Computed values

Crystal  Space group  Method  Result
perovskite SrBiO3  -  r2SCAN  1D RMS atomic displacement (O, 0 K) 6.4 pm; 1D RMS atomic displacement (O, 300 K) 10.6 pm; 1D RMS atomic displacement (Sr, 0 K) 4.3 pm; 1D RMS atomic displacement (Sr, 300 K) 9.4 pm; 1D RMS atomic displacement (Bi, 0 K) 2.9 pm; 1D RMS atomic displacement (Bi, 300 K) 6.9 pm
zirconium(IV) molybdate  C2/m  r2SCAN  1D RMS atomic displacement (O, 0 K) 6.5 pm; 1D RMS atomic displacement (O, 300 K) 11.7 pm; 1D RMS atomic displacement (Zr, 0 K) 3.7 pm; 1D RMS atomic displacement (Zr, 300 K) 9.1 pm; 1D RMS atomic displacement (Mo, 0 K) 3.6 pm; 1D RMS atomic displacement (Mo, 300 K) 8.7 pm
ordered Ge0.5Si0.5O2  I-4  r2SCAN  1D RMS atomic displacement (O, 0 K) 6.1 pm; 1D RMS atomic displacement (O, 300 K) 11.1 pm; 1D RMS atomic displacement (Si, 0 K) 4.3 pm; 1D RMS atomic displacement (Si, 300 K) 8.6 pm; 1D RMS atomic displacement (Ge, 0 K) 3.8 pm; 1D RMS atomic displacement (Ge, 300 K) 8.6 pm
B1 F1 Mg2 O3  Pnma  r2SCAN  1D RMS atomic displacement (B, 0 K) 5.0 pm; 1D RMS atomic displacement (B, 300 K) 6.8 pm; 1D RMS atomic displacement (O, 0 K) 5.4 pm; 1D RMS atomic displacement (O, 300 K) 7.8 pm; 1D RMS atomic displacement (F, 0 K) 5.6 pm; 1D RMS atomic displacement (F, 300 K) 8.0 pm
Ba1 Ca2 Mg1 O8 Si2  P-3  r2SCAN  1D RMS atomic displacement (Ca, 0 K) 4.9 pm; 1D RMS atomic displacement (Ca, 300 K) 8.5 pm; 1D RMS atomic displacement (Ba, 0 K) 3.7 pm; 1D RMS atomic displacement (Ba, 300 K) 8.7 pm
LiSr3NbO6  R-3c  r2SCAN  1D RMS atomic displacement (Nb, 0 K) 3.4 pm; 1D RMS atomic displacement (Nb, 300 K) 6.8 pm
Al1 B1 Cu2 Se4  I-4  r2SCAN  1D RMS atomic displacement (Se, 0 K) 4.0 pm; 1D RMS atomic displacement (Se, 300 K) 8.3 pm
Ca2 Ga2 H2 O8 Si1  I-42m  r2SCAN  1D RMS atomic displacement (Ca, 0 K) 5.0 pm; 1D RMS atomic displacement (Ca, 300 K) 9.5 pm; 1D RMS atomic displacement (Ga, 0 K) 3.8 pm; 1D RMS atomic displacement (Ga, 300 K) 7.5 pm
Ag2In2Te3S  C2  r2SCAN  1D RMS atomic displacement (Te, 0 K) 4.3 pm; 1D RMS atomic displacement (Te, 300 K) 13.5 pm
ordered GaSb0.25As0.75  P-43m  r2SCAN  1D RMS atomic displacement (Ga, 0 K) 4.3 pm; 1D RMS atomic displacement (Ga, 300 K) 9.5 pm; 1D RMS atomic displacement (As, 0 K) 4.1 pm; 1D RMS atomic displacement (As, 300 K) 8.7 pm; 1D RMS atomic displacement (Sb, 0 K) 3.7 pm; 1D RMS atomic displacement (Sb, 300 K) 8.8 pm
1T-zirconium(IV) selenide  -  r2SCAN  1D RMS atomic displacement (Se, 0 K) 4.2 pm; 1D RMS atomic displacement (Se, 300 K) 9.7 pm; 1D RMS atomic displacement (Zr, 0 K) 4.2 pm; 1D RMS atomic displacement (Zr, 300 K) 10.5 pm
Ba2ZrTiO6  Fm-3m  r2SCAN  1D RMS atomic displacement (Ba, 0 K) 3.5 pm; 1D RMS atomic displacement (Ba, 300 K) 7.4 pm
ordered Mg0.5Hg0.5Se0.5S0.5  R3m  r2SCAN  1D RMS atomic displacement (Mg, 0 K) 6.2 pm; 1D RMS atomic displacement (Mg, 300 K) 13.0 pm; 1D RMS atomic displacement (S, 0 K) 5.6 pm; 1D RMS atomic displacement (S, 300 K) 12.4 pm; 1D RMS atomic displacement (Se, 0 K) 4.7 pm; 1D RMS atomic displacement (Se, 300 K) 15.6 pm
strontium aluminum arsenide (Sr3Al2As4)  C2/c  r2SCAN  1D RMS atomic displacement (Al, 0 K) 5.2 pm; 1D RMS atomic displacement (Al, 300 K) 9.1 pm; 1D RMS atomic displacement (As, 0 K) 4.3 pm; 1D RMS atomic displacement (As, 300 K) 9.2 pm; 1D RMS atomic displacement (Sr, 0 K) 4.6 pm; 1D RMS atomic displacement (Sr, 300 K) 10.7 pm
As1 O1 Sr1 Zn1  P-3m1  r2SCAN  1D RMS atomic displacement (O, 0 K) 5.9 pm; 1D RMS atomic displacement (O, 300 K) 9.6 pm; 1D RMS atomic displacement (Zn, 0 K) 4.5 pm; 1D RMS atomic displacement (Zn, 300 K) 10.0 pm; 1D RMS atomic displacement (As, 0 K) 4.1 pm; 1D RMS atomic displacement (As, 300 K) 9.0 pm
ilmenite-type CuVO3  R-3  r2SCAN  1D RMS atomic displacement (O, 0 K) 5.5 pm; 1D RMS atomic displacement (O, 300 K) 8.2 pm; 1D RMS atomic displacement (V, 0 K) 3.8 pm; 1D RMS atomic displacement (V, 300 K) 7.0 pm; 1D RMS atomic displacement (Cu, 0 K) 4.5 pm; 1D RMS atomic displacement (Cu, 300 K) 9.0 pm
carborundum  P3m1  r2SCAN  1D RMS atomic displacement (C, 0 K) 4.7 pm; 1D RMS atomic displacement (C, 300 K) 5.4 pm; 1D RMS atomic displacement (Si, 0 K) 3.9 pm; 1D RMS atomic displacement (Si, 300 K) 4.9 pm
Ba1 F5 Sb1  Pbcm  r2SCAN  1D RMS atomic displacement (F, 0 K) 7.2 pm; 1D RMS atomic displacement (F, 300 K) 15.4 pm; 1D RMS atomic displacement (Sb, 0 K) 4.0 pm; 1D RMS atomic displacement (Sb, 300 K) 11.5 pm; 1D RMS atomic displacement (Ba, 0 K) 3.8 pm; 1D RMS atomic displacement (Ba, 300 K) 10.3 pm
chalcopyrite cadmium germanium diphosphide  -  r2SCAN  1D RMS atomic displacement (P, 0 K) 4.9 pm; 1D RMS atomic displacement (P, 300 K) 9.0 pm; 1D RMS atomic displacement (Ge, 0 K) 4.1 pm; 1D RMS atomic displacement (Ge, 300 K) 8.5 pm; 1D RMS atomic displacement (Cd, 0 K) 4.4 pm; 1D RMS atomic displacement (Cd, 300 K) 11.1 pm
ordered Ga1.5Al0.5O3  R-3  r2SCAN  1D RMS atomic displacement (O, 0 K) 4.9 pm; 1D RMS atomic displacement (O, 300 K) 6.2 pm; 1D RMS atomic displacement (Al, 0 K) 4.2 pm; 1D RMS atomic displacement (Al, 300 K) 5.8 pm; 1D RMS atomic displacement (Ga, 0 K) 3.5 pm; 1D RMS atomic displacement (Ga, 300 K) 5.7 pm
barium yttrium copper telluride (BaYCuTe3)  Cmcm  r2SCAN  1D RMS atomic displacement (Cu, 0 K) 5.6 pm; 1D RMS atomic displacement (Cu, 300 K) 14.1 pm; 1D RMS atomic displacement (Y, 0 K) 4.3 pm; 1D RMS atomic displacement (Y, 300 K) 10.5 pm; 1D RMS atomic displacement (Te, 0 K) 4.0 pm; 1D RMS atomic displacement (Te, 300 K) 10.4 pm
Ruddlesden-Popper Ba2ZrO4  I4/mmm  r2SCAN  1D RMS atomic displacement (O, 0 K) 6.7 pm; 1D RMS atomic displacement (O, 300 K) 11.1 pm; 1D RMS atomic displacement (Zr, 0 K) 3.2 pm; 1D RMS atomic displacement (Zr, 300 K) 6.1 pm; 1D RMS atomic displacement (Ba, 0 K) 3.8 pm; 1D RMS atomic displacement (Ba, 300 K) 8.8 pm
FeSi-type ruthenium monosilicide  -  r2SCAN  1D RMS atomic displacement (Si, 0 K) 4.5 pm; 1D RMS atomic displacement (Si, 300 K) 6.5 pm; 1D RMS atomic displacement (Ru, 0 K) 3.0 pm; 1D RMS atomic displacement (Ru, 300 K) 5.2 pm
Cu3PS4  Pmn21  r2SCAN  1D RMS atomic displacement (P, 0 K) 4.5 pm; 1D RMS atomic displacement (P, 300 K) 7.6 pm; 1D RMS atomic displacement (S, 0 K) 4.9 pm; 1D RMS atomic displacement (S, 300 K) 8.6 pm; 1D RMS atomic displacement (Cu, 0 K) 5.2 pm; 1D RMS atomic displacement (Cu, 300 K) 11.5 pm
magnesium tungsten nitride (Mg3WN4)  Pmn2_1  r2SCAN  1D RMS atomic displacement (N, 0 K) 5.2 pm; 1D RMS atomic displacement (N, 300 K) 7.2 pm; 1D RMS atomic displacement (Mg, 0 K) 5.0 pm; 1D RMS atomic displacement (Mg, 300 K) 7.5 pm; 1D RMS atomic displacement (W, 0 K) 2.6 pm; 1D RMS atomic displacement (W, 300 K) 5.4 pm
barium copper scandium sulfide (BaCuScS3)  Cmcm  r2SCAN  1D RMS atomic displacement (S, 0 K) 5.0 pm; 1D RMS atomic displacement (S, 300 K) 8.7 pm; 1D RMS atomic displacement (Sc, 0 K) 4.7 pm; 1D RMS atomic displacement (Sc, 300 K) 8.6 pm; 1D RMS atomic displacement (Cu, 0 K) 5.0 pm; 1D RMS atomic displacement (Cu, 300 K) 10.7 pm
Ba3MgNb2O9  P-3m1  r2SCAN  1D RMS atomic displacement (O, 0 K) 5.8 pm; 1D RMS atomic displacement (O, 300 K) 8.2 pm; 1D RMS atomic displacement (Mg, 0 K) 5.0 pm; 1D RMS atomic displacement (Mg, 300 K) 7.1 pm; 1D RMS atomic displacement (Nb, 0 K) 3.1 pm; 1D RMS atomic displacement (Nb, 300 K) 5.6 pm
lead zirconium titanium oxide (Pb3ZrTi2O9)  Cm  r2SCAN  1D RMS atomic displacement (O, 0 K) 6.1 pm; 1D RMS atomic displacement (O, 300 K) 9.7 pm; 1D RMS atomic displacement (Ti, 0 K) 3.9 pm; 1D RMS atomic displacement (Ti, 300 K) 7.1 pm; 1D RMS atomic displacement (Zr, 0 K) 3.3 pm; 1D RMS atomic displacement (Zr, 300 K) 6.7 pm
silver phosphide (Ag3P11)  Cm  r2SCAN  1D RMS atomic displacement (P, 0 K) 4.9 pm; 1D RMS atomic displacement (P, 300 K) 9.0 pm; 1D RMS atomic displacement (Ag, 0 K) 4.8 pm; 1D RMS atomic displacement (Ag, 300 K) 12.7 pm
CdAlAsSe  R3m  r2SCAN  1D RMS atomic displacement (Cd, 0 K) 4.6 pm; 1D RMS atomic displacement (Cd, 300 K) 13.5 pm
Au1 Cl2 I1 Rb4  P2/m  r2SCAN  1D RMS atomic displacement (Cl, 0 K) 7.0 pm; 1D RMS atomic displacement (Cl, 300 K) 17.8 pm; 1D RMS atomic displacement (Rb, 0 K) 5.8 pm; 1D RMS atomic displacement (Rb, 300 K) 18.0 pm; 1D RMS atomic displacement (I, 0 K) 5.2 pm; 1D RMS atomic displacement (I, 300 K) 17.7 pm
yttrium copper tin sulfide (YCuSnS3)  P2_1/m  r2SCAN  1D RMS atomic displacement (Sn, 0 K) 4.5 pm; 1D RMS atomic displacement (Sn, 300 K) 12.5 pm